Calculated properties

compound  space group  system  method  remark  result
Rb3MgH5  I4/mcm, no. 140  Ga substituting for Mg (GaMg), 1/4 substitution  vdW-DF3-opt1  -  substitution energy 1.69 eV
(10-10) FeCo3Pd2 surface  P-3m1, no. 164  4.5 Å thick  HSEsol  doubtful: it includes the strain energy of another functional's geometry  surface energy 1.95 J/m²
Ga2Al3BN6  R3, no. 146  neutral Al vacancy (VAl), supercell of 48 atoms  HSE06  -  mean outward shift of the defect site's first shell of neighbours 0.147 Å; largest shift of a host atom 0.252 Å
Al6As5Sb  P3m1, no. 156  Ti substituting for Al (TiAl) (site 6 of 6), 1/24 substitution  PBEsol  -  net spin moment of the cell 1 μB; largest spin moment on one atom 0.695 μB
Ge4Si11C  Cm, no. 8  -  PBEsol  -  density of states within about 0.4 eV of the Fermi level 0.079 states/eV per atom
V2Se3  -  neutral Se vacancy (Vac_Se) (site 1 of 3) in a sheet, 30-atom simulation cell, V-rich chemical potentials  HSE06  doubtful: it includes the strain energy of another functional's geometry  defect formation energy 1.85 eV
Y4GeBiSe2  P2/m  P substituting for Bi, 1 in 4  PET-MAD-S 1.6 (machine-learned potential)  -  substitution energy -1.84 eV
(100) RhPtNi2 surface  I-4m2, no. 119  7.3 Å thick  MACE-MPA-0 (machine-learned potential)  -  surface energy 2.09 J/m²